Computed values

At the DFT-HSE06 level, aluminum-site molybdenum (MoAl) in B8 AlP (1 in 24) shows a substitution energy of 0.6 eV.

At the DFT-PBEsol level, Fe3 Ni2 Pd1 Pt1 (space group P-1, triclinic) shows a volume per atom of 12 A^3/atom.

At the DFT-HSE06 level, Mo5 Nb1 Ti2 (space group I4/mmm, tetragonal) shows a density of states within about 0.4 eV of the Fermi energy of 0.882 states/eV per atom.

According to r²SCAN+rVV10, the (100) facet of Co1 Ge1 Si1 Ti1 (space group Pmn21, orthorhombic) (3.8 Å film) (remark: doubtful: it includes the strain energy of another functional's geometry) has a γ_surf of 1.7 J m⁻².

According to HISS, Sr substituting for Tm in TmH3 (space group P63/mmc) (1 in 6) has a spin polarization near the Fermi level of 8.72 %, a net magnetic moment of the simulation cell (spin only) of 9.546 μ_B and a maximum spin magnetic moment on a single atom of 1.957 μ_B.

At the DFT-PBEsol level, the (010) facet of Co2 Cr1 (space group Cmcm, orthorhombic) (6.4 Å film) shows a γ_surf of 3.5 J m⁻².

At the DFT-HSE06 level, the (110) facet of In1 Se4 Sn3 (space group P4/mmm, tetragonal) (8.9 Å film) shows a density of states within about 0.2 eV of the Fermi energy of 0.162 states/eV per atom.

At the DFT-r2SCAN level, CoNi2Cu3 (space group Pm) shows a density of states within about 0.4 eV of the Fermi energy of 0.717 states/eV per atom, a spin polarization near the Fermi level of -54.60 % and a maximum spin magnetic moment on a single atom of 1.971 μ_B.